Calculated properties

## otherwise H-covered Si(110), reaction H2S(g) → SH* + H* (dissociative adsorption) at two bonded surface atoms (bare Si and bare Si), 1.25 nm² cell
transition-state theory on RPBE//r²SCAN+rVV10 results
remark: r2SCAN+rVV10 missed its lab check on barriers
log10 of the rate of crossing the barrier in s⁻¹ (from the gas at 1 Torr, per free site, 600 °C): 2.5
log10 of the rate of crossing the barrier in s⁻¹ (from the gas at 1 Torr, per free site, 800 °C): 2.5
log10 of the rate of crossing the barrier in s⁻¹ (from the gas at 1 Torr, per free site, 1000 °C): 2.5
log10 of the rate constant of crossing the barrier in s⁻¹ (from the adsorbed state, 400 °C): 12.2

## gas-phase reaction RhH(CO)4 → RhH(CO)3 + CO
CCSD(T)//PBE0-D3(BJ) results
remark: not checked against measurements
reaction enthalpy at 298 K: 74.2 kJ/mol

## TiAl3 (I4/mmm, tetragonal), Sn-on-Ti substitution
DFT-r2SCAN results
remark: not checked against measurements
solution energy (against bulk Sn and bulk Ti): 3.43 eV

## ordered Hf0.5Zr0.5O2 (Pc, monoclinic), He interstitial, an ordered alloy, in the lowest form on its migration path
DFT-HSE06 results
remark: a rival form or path lies close; not checked against measurements
relaxation volume (charge 0): 4.1 Å³